Computed values

Compound; System; Method; Remark; Result
the reaction Rh(acac)(CO)2* → Rh(CO)2* + acac* on Rh(111) precovered with 5.1 C2H5 per nm²; 1.57 nm² cell, acac: acetylacetonate; RPBE//rev-vdW-DF2; "the barrier may be too high, as the path starts above the reactants' lowest state; a lower path may have been missed; the reactant is unbound in this method, so this means little"; activation energy (E_a) relative to the adsorbed reactant state 3.28 eV
elementary step N2H4* → NH2NH* + H* on NH-covered Mo(321) with 12.6 preadsorbed NH per nm²; slab area 1.11 × 10⁻¹⁴ cm² per cell; RPBE//rev-vdW-DF2; -; "activation energy (E_a) relative to the adsorbed reactant state 0.64 eV; E_a,rev (from separately adsorbed products) 1.79 eV; E_TS(covered) − E_TS(clean), both relative to the gas phase 0.71 eV"
transfer of NO from adsorbed Co(NO) to the Co/Si-terminated CoSi2(110) surface, leaving Co*; -; optB88-vdW//rev-vdW-DF2; the same calculation in rev-vdW-DF2 missed its lab check; activation energy (E_a) relative to the adsorbed reactant state 0.50 eV
cleavage of hydrogen from surface-bound CH3CH(CH3)N, with CH3C(CH3)N and H both staying adsorbed, on NiAl(100) terminated by aluminum; -; RPBE//rev-vdW-DF2; -; activation energy (E_a) relative to the adsorbed reactant state 0.31 eV
AlH(CH2CHCH2)* dissociation to AlH* + CH2CHCH2* on Ni2Al3(10-11)-Al; -; RPBE//rev-vdW-DF2; "the saddle has no imaginary mode on a rigid slab; the barrier may be too low, as DFT didn't follow the whole path; the barrier may be far too high, as the path may not begin at the reactant's lowest pose"; activation energy (E_a) relative to the adsorbed reactant state 0.60 eV
the reaction Al(hfac)Cl2* → Al(hfac)Cl* + Cl* on Al/Cu-terminated η2-CuAl(001) (axes b < c < a); hfac: hexafluoroacetylacetonate; rev-vdW-DF2; this method missed its lab check; "activation energy (E_a) relative to the adsorbed reactant state 0.05 eV; energy of the activated complex relative to the reactant in the gas phase -3.09 eV"
the reaction C2H2* → CHC* + H* on Ir(100); -; r2SCAN+rVV10//rev-vdW-DF2; the same calculation in rev-vdW-DF2 missed its lab check; "activation energy (E_a) relative to the adsorbed reactant state 0.92 eV; energy of the activated complex relative to the reactant in the gas phase -3.11 eV"
reaction Ru(cod)(CO)3* → Ru(CO)3* + cod* on Ru(0001) precovered with 7.5 O per nm²; 1.59 nm² cell, cod: 1,5-cyclooctadiene; rev-vdW-DF2; "this method missed its lab check on clean surfaces' barriers; a ligand is bound by another atom than usual; the barrier may be far too high, as the path may not begin at the reactant's lowest pose; only an estimate, as no saddle converged"; activation energy (E_a) relative to the adsorbed reactant state 2.09 eV
bond scission in adsorbed CCHCHC to give 2 CHC* on the Al/Ru-terminated surface of RuAl(110); -; optB88-vdW//rev-vdW-DF2; the same calculation in rev-vdW-DF2 missed its lab check; activation energy (E_a) relative to the adsorbed reactant state 1.22 eV
reaction cod* → cyclo[CCH2CH2CHCHCH2CH2CH]* + H* on Al/Cu-terminated θ-CuAl2(101); cod: 1,5-cyclooctadiene; RPBE//rev-vdW-DF2; the reactant is unbound in this method, so this means little; activation energy (E_a) relative to the adsorbed reactant state 1.33 eV
reaction TiCp2* → Ti(Cp)* + (Cp)* on Si-terminated TiSi(210) (axes b < c < a); -; rev-vdW-DF2; "this method missed its lab check; the surface itself rearranges; DFT didn't follow the whole path"; activation energy (E_a) relative to the adsorbed reactant state 0.75 eV
reaction CHCHC(C)CHCH* → CHCHCCHCH* + C* on Si-terminated HfSi(210) (axes b < c < a); -; optB88-vdW//rev-vdW-DF2; "the same calculation in rev-vdW-DF2 missed its lab check; the surface itself rearranges"; activation energy (E_a) relative to the adsorbed reactant state 0.76 eV
CH2C(CH2)NC(CH2)N(ads) → CH2C(CH2)N(ads) + CH2CN(ads) on NiSi(010) (Ni–Si termination, axis order b < a < c); -; RPBE//rev-vdW-DF2; "the surface itself rearranges; the barrier may be too low, as DFT didn't follow the whole path"; activation energy (E_a) relative to the adsorbed reactant state 0.77 eV
Al(C2H5)(CH3O)* splitting into Al(C2H5)* and CH3O* on the (110) facet of D0₂₃-ZrAl3, Al-terminated; -; rev-vdW-DF2; this method missed its lab check; activation energy (E_a) relative to the adsorbed reactant state 0.59 eV